DFT results

[HSE06] 4H-SiC in P63mc, N on C's site next to interstitial N, 4H polytype, charge +1, spin 1/2, on the quasi-cubic site of C, about Cs symmetry, nucleus: Si with 4 C at 1.80 to 1.88 Å, 1.8 Å from the atom with the most spin, mean of 2 alike: net unpaired spin inside the atomic Voronoi polyhedron = 0.008 electrons, atomic s spin population ρ_s (PAW sphere) = -0.004 electrons, integrated p spin density inside the atomic PAW sphere = -0.011 electrons, atomic d spin population ρ_d (PAW sphere) = 0.012 electrons
[r2SCAN with semicore states] amorphous In-Ga-Zn oxide (In:Ga:Zn = 2:1:1), O atom (bonded to 2 In, 1 Ga and 1 Zn at 1.87 to 2.54 Å), defect-free, quenched sample 3 (remark: such values missed their lab check; a learned potential made the glass): C_Q (e²qQ/h) of ¹⁷O = 3.39 MHz
[harmonic transition-state theory on optB88-vdW//rev-vdW-DF2] dissociation Al(C2H5)2(acac)* → Al(C2H5)2* + acac* on the Al/Ir-terminated IrAl(110) surface, acac: acetylacetonate (remark: the same calculation in rev-vdW-DF2 missed its lab check on barriers; the barrier may be far too high, as the path may not begin at the reactant's lowest pose): log10 of the reverse rate constant in s⁻¹ at 300 °C, per site at unit coverages = 10.8, log10 of the reactive sticking probability at 300 °C = 0.0
[transition-state theory on ωB97M-V//r2SCAN+rVV10 with a CCSD(T) cluster correction] H-passivated Si(001)-(2×1) with nonrebonded SB step edges, reaction Si2H6(g) + H* → SiH3* + SiH4(g) (exchange with a surface group; the molecule's Si atom gives one of its own H atoms to the leaving group, and takes the surface's) at a surface Si atom at a step's edge, surface cell area 4.73 nm² (remark: not checked against measurements): log10 k (s⁻¹) for barrier crossing from the adsorbed state, 800 °C = 3.3, log10 k (s⁻¹) for barrier crossing from the adsorbed state, 1000 °C = 4.7
[r2SCAN+rVV10] InCl3 on (1×1)-H/Ru(0001), H at fcc sites, intact molecule, surface coverage 0.99 nm^-2 (remark: not checked against measurements; counts from the monomer, though the vapour can be largely dimers): adsorption energy, negative when adsorption is favourable = -1.06 eV
[PBEsol] (10-10) surface of AlN with one NH2 group bonded to each outermost aluminum and one hydrogen atom to each outermost nitrogen, band of the C-H stretch of CH3 bonded to N (the 3rd highest in wavenumber of 3 such; 2 modes per cell) at the reacting site after the step N-H* + Hf(NEtMe)4 → N-Hf(NEtMe)3* + HNEtMe, 0.9 nm² supercell (remark: the product may have lower forms): harmonic band position averaged over modes with intensities as weights = 2806 cm-1
[transition-state theory on ωB97M-V//r2SCAN+rVV10] amorphous Si3N4 with 4.3 NH2 and 4.3 NH per nm², reaction [C2H3O2]* + HfCp(OMe)3 → OMe* + [C2H3O2]Hf(C5H5)(OMe)2 (HfCp(OMe)3 = (cyclopentadienyl)trimethoxohafnium) at a full inhibitor layer of acetic acid (bound by AcOH + NH2* → C2H3O2* + NH3; 4.3 per nm²), less one molecule per cell,, 1.16 nm² cell, gas at 10 Pa (remark: not checked against measurements; its edge-sharing tetrahedra may be unusually reactive; one patch of a glass that a learned potential made; the slab has a lower form; with estimated vibrations): log10 of the site-normalised net rate (s⁻¹) at 150 °C, parallel reactions not considered = -12.5, log10 of the site-normalised net rate (s⁻¹) at 250 °C, parallel reactions not considered = -11.4, log10 of the site-normalised net rate (s⁻¹) at 350 °C, parallel reactions not considered = -10.6
[r2SCAN+rVV10] amorphous Ta2O5 with 4.7 OH per nm², reaction [C2H3O2]H* + HfCl4 → [C2H3O2]HfCl3* + HCl at a full inhibitor layer of acetic acid (bound by AcOH + OH* → C2H3O2* + H2O; 3.9 per nm²), 1.27 nm² cell (remark: not checked against measurements; an unconfirmed saddle; one patch of a glass that a learned potential made; the slab has a lower form): transition-state energy relative to the separated reactants = -0.42 eV, E_TS − E_IS, with the adsorbed state as initial state (IS) = 1.36 eV
[HSE06 on r2SCAN+rVV10 geometries] vacancy-compensated Sc-doped Pca2₁ ZrO2, Sc on 6.25% of cation sites and vacancies on 1.56% of O sites, epitaxially strained to the (111) plane of the polar phase at 0% biaxial strain, in its own lowest-energy orientation, single Zr30Sc2O63 SQS (remark: not checked against measurements): energy relative to the polar o-phase (Pca2_1) film = -0.3 meV per formula unit
[ωB97M-V//ωB97X-D3(BJ)] gaseous Mo(CO)4(OH2), name: aquatetracarbonylmolybdenum: E(cation//cation) − E(cation//neutral) = -0.40 eV, ΔE for anion relaxation from the neutral equilibrium structure = -0.30 eV
[B3LYP-D4/C-PCM with 12 explicit outer waters] [NbOF2(OH)3]2- (solvent: water), octahedral structure, 2S + 1 = 1: Nb–F bond length (avg.) = 2.138 Å, average niobium–oxo bond length = 1.755 Å, mean Nb–O(hydroxo) distance = 2.010 Å, number of H-bonds donated by the solute to the outer waters = 3, number of hydrogen bonds donated to the solute by outer-shell water molecules = 9
[r2SCAN on HSE06 geometries] IGZO in P2/m, No. 10, pair made of Hf at the In position and an O self-interstitial, Ga and Zn ordered in rows, charge +2, spin 1/2, on the In site with 6 O at a mean 2.19 Å, about Cs symmetry, nucleus: O with 1 Zn at 2.00 Å and 3 In at 2.14 to 2.18 Å, 3.95 Å from the atom with the most spin, mean of 2 alike: e²qQ/h for ¹⁷O = 0.94 MHz, net unpaired spin inside the atomic Voronoi polyhedron = 0.026 electrons